r2SCAN+rVV10 run on CrOCl in Pmmn, ultrathin sheet, 2 layers finished: conduction-band effective mass = 1.18 mₑ
PBE run on ordered Ba0.75Sr0.25FCl in I4mm finished: conduction-band effective mass = 0.59 mₑ
LDA run on ordered Hf0.75Ti0.25S2 in P2/m (remark: doubtful) finished: conduction-band effective mass = 0.59 mₑ
optB88-vdW run on ordered W0.25Mo0.75Se1.5Te0.5 in Pm finished: conduction-band effective mass = 0.78 mₑ
PBE+D3(BJ) run on InGaS2 in R3m finished: conduction-band effective mass = 0.16 mₑ
TASK run on Be2Cd4ZnHgSe8 in Cm finished: conduction-band effective mass = 0.19 mₑ
PBE run on SnGe2N4 in I-42d finished: conduction-band effective mass = 0.12 mₑ
PBEsol run on Nb3SbO10 in Cm (remark: doubtful) finished: conduction-band effective mass = 1.53 mₑ